formula; space group; case; functional; remark; result; experimental value
orthorhombic CaY₂Pd; Cmcm, #63; -; r²SCAN; -; "density ρ 4.62 g/cm³; decomposition energy ΔE_d (compound minus competing phases) 68 meV atom⁻¹; E_coh 4.01 eV per atom; electronic density of states at the Fermi level N(E_F) 0.86 per eV per atom"; -
tetragonal NaBa₃Nd₈Pd₄O₂₀; I4, #79; -; r²SCAN; -; "density ρ 7.19 g/cm³; decomposition energy ΔE_d (compound minus competing phases) 37 meV atom⁻¹; electronic density of states at the Fermi level N(E_F) 0.46 per eV per atom"; -
monoclinic Al₂SnSe₄; C2, #5; -; HSE06; -; calculated min. direct gap 1.99 eV; -
alpha-TiNBr; Pmmn, #59; (001) facet; band alignment in G0W0 (on r2SCAN's bands); -; "G0W0 ionization potential of the most stable surface 6.94 eV; EA (G0W0) 5.41 eV"; -
tetragonal RaCuN; P4₂/mmc, #131; -; r2SCAN+rVV10; -; E_form -0.3 eV per atom; -
alpha-ZrNI; -; -; HSE06; -; calculated band gap E_g 2.2 eV; -
orthorhombic Hg₂SiO₄; Fddd, #70; -; HSE06; -; calculated min. direct gap 2.91 eV; -
B1 MgSe; -; -; HSE06; -; calculated min. direct gap 3.59 eV; MgSe (zincblende, F-43m): band gap = 4.0 eV
Si: the Si(001) surface with 1 N, 2 O and 2 H added, structure 5270a7; -; -; PBEsol; -; ΔE vs. initial structure -0.57 eV; -
cubic Ba₂Pa₆OsIr; Fm3̄m, #225; (110) facet; r²SCAN; perhaps lowered by a distortion; surface energy per unit area 0.6 J/m2; -
GaSb at a strain of +0.1%; -; -; HSE with spin-orbit coupling, exact exchange interpolated by composition; -; height of the lowest X or L conduction-band minimum 0.173 eV; -
trigonal Cs₄Al₂O₅; P3̄m1, #164; -; HSE06; -; calculated band gap E_g 3.8 eV; -
three-coordinated O vacancy next to the Mg dopant in the polar phase of HfO₂ (Δμ(O) = −2 eV); -; -; r2SCAN (Freysoldt); Fermi level 2 eV below the conduction edge; formation energy 2.01 eV; -
orthorhombic SrCaSi; Pnma, #62; -; the study of doping limits (r2SCAN, against HSE06's band edges); -; "p-type doping limit above the VBM -0.26 eV; upper limit of the Fermi level under n-type doping, measured down from the CBM -0.76 eV"; -
monoclinic RbCu₃S₂; C2/m, #12; -; r²SCAN; -; calculated band gap E_g 0.8 eV; -
NaTaTe2; P31m; -; r2SCAN+rVV10; -; calculated band gap E_g 0.4 eV; -